First-principles data

ZrCu2Al5 (I4/mmm), (101) surface by r2SCAN => specific surface energy 1.35 J m-2
lautite (CuAsS), (301) facet by the study of adsorption in HSE06+D4 (starting from r2SCAN's structures) => energy of adsorption of sulfur from D4-corrected HSE06 0.07 eV
Ba2 In1 Se5 Sm1 (Cmc21, orthorhombic) by r2SCAN+rVV10 => shear modulus μ 23 GPa, Young's modulus E 57 GPa
Co1 P1 Zr1 (Pnma, orthorhombic) by r2SCAN+rVV10 => formation energy per atom -1.17 eV/atom
Mg1 O5 Sn2 (Cmcm, orthorhombic) by py-sc-fermi, on r2SCAN's energies with HSE06's band edges => log10 of the electron carrier density n (cm⁻³) at 300 K 15.2, depth of EF below the CBM at 300 K 0.21 eV, log10 of the dissolved n-type dopant concentration (atoms/cm³) 20.0
Dion–Jacobson layered perovskite CsSr2Nb3O10 by r2SCAN => formation energy per atom -3.07 eV/atom
Ni7Sn (P-6m2) by r2SCAN => average volume per atom 11.6 A^3/atom
CaSnO3 (Pnma) by r2SCAN => formation energy per atom -2.50 eV/atom
C1 Y3 (Immm, orthorhombic) by r2SCAN+D4 => maximum on-site magnetic moment 0.21 μ_B, magnetization 0.00 T, Fermi-level spin polarization magnitude 0.00 %, energy advantage of parallel spin alignment over the best alternative arrangement -37 meV per magnetic atom
Ge1 La1 Se3 (P21/c, monoclinic) by r2SCAN+rVV10 => compression modulus 46 GPa
Sc3Se (Pnma), (101) surface by r2SCAN => work function φ 3.19 eV
Be8 Cd31 Ru1 Te40 (P1, triclinic) by r2SCAN+rVV10 => magnetic moment per atom 0.00 Bohr magnetons per atom
As1 Ba1 K1 O4 (Pnma, orthorhombic) by r2SCAN+rVV10 => shear modulus μ 25 GPa, Young's modulus E 64 GPa
Ag3 Bi4 La3 (I-43d, cubic) by r2SCAN => average volume per atom 28.2 A^3/atom
Au3 Mg5 (I4/mcm, tetragonal) by r2SCAN => compression modulus 76 GPa
Al5 La9 S21 (R3, rhombohedral) by HSE06 => mass per unit volume 4.18 g/cm^3, energy relative to competing phases -12 meV per atom
chalcopyrite MgSnAs2 (I-42d) by DD-r2SCANH with spin-orbit coupling => DD-r²SCANH Eg(min. direct) − Eg(fundamental) 0.00 eV
Al1 In1 S3 (P61, hexagonal) by r2SCAN+rVV10 => magnetic moment per atom 0.00 Bohr magnetons per atom
spiroffite (Mn2Te3O8), (001) facet by r2SCAN+U => specific surface energy 0.40 J m-2
B3 Li3 Nd2 O9 (P21/c, monoclinic), (100) facet by r2SCAN (remark: 4f levels left out) => E_vac − E_VBM 5.11 eV
Ba2BiInO6 (Fm-3m) by r2SCAN => compression modulus 132 GPa
CaZrN2 (R-3m) by r2SCAN+rVV10 => mass per unit volume 5.02 g/cm^3, energy relative to competing phases -161 meV per atom, atomization energy per atom 6.28 eV/atom
Ni1 O6 Pt2 Zn1 (R3, rhombohedral) by r2SCAN => theoretical electronic band gap 1.76 eV
Fe3Rh4Ge (P4/mmm) by r2SCAN => mass per unit volume 10.15 g/cm^3, energy relative to competing phases 20 meV per atom, atomization energy per atom 5.25 eV/atom, Fermi-level density of states 0.37 per eV per atom